[r2SCAN] SrPt2Sb2 (C2/m, monoclinic): product of resistivity and electron mean free path along the least favourable axis = 18.0 ×10⁻¹⁶ Ω m²
[r2SCAN] LaYRh4In2 (P-6m2, hexagonal): product of resistivity and electron mean free path along the least favourable axis = 22.5 ×10⁻¹⁶ Ω m²